[r2SCAN+rVV10] slab model of the orthorhombic Pca21 ZrO2 (011) surface (free-standing, 8 cation layers), c as the polar axis, O exchanged for F on the negative surface and F⁻ adsorbed on the positive surface, 1 of each per 1×2 cell of area 76 Å² (remark: not checked against measurements; includes the effect of the field from its faces' net charge; it may have no barrier to the lower form; only metastable): slab excess energy over the bulk crystal and isolated HF and H2O at 0 K, divided by the combined area of both faces = 1.487 J/m², total energy referenced to the monoclinic (P21/c) bulk crystal and isolated HF and H2O at T = 0 K = 473.6 meV per cation, relative energy (vs. this slab's lowest-energy structure found) = 11 meV per cation
[HSE06 on r2SCAN+rVV10 geometries] slab model of the orthorhombic Pca21 HfO2 (001) surface (free-standing, 6 cation layers), polar axis: c, cell area: 26 Å², H2O uptake: 3 per face per cell, face labels: as-cut polarization (remark: not checked against measurements; the film left that phase as it relaxed, and what it became depends on the search): surface excess energy per unit area relative to the parent crystal and gaseous H2O at 0 K, averaged over both sides = -0.267 J/m², formation energy relative to monoclinic P21/c bulk and gas-phase H2O at 0 K = -0.3 meV per cation
[PBEsol on r2SCAN+rVV10 geometries] a free-standing (100) film of 7 cation layers cut from tetragonal (P42/nmc) Hf0.5Zr0.5O2, indexed on a 3.6 × 3.6 × 5.2 Å cell, Hf and Zr in alternate planes, bare (remark: not checked against measurements; the film left that phase as it relaxed, and what it became depends on the search): surface excess energy per unit area relative to the parent crystal, averaged over both sides = 1.423 J/m², relative energy with the bulk monoclinic (P21/c) phase set to zero = 577.3 meV per cation, abs(E_vac(top face) − E_vac(bottom face)) = 0.00 eV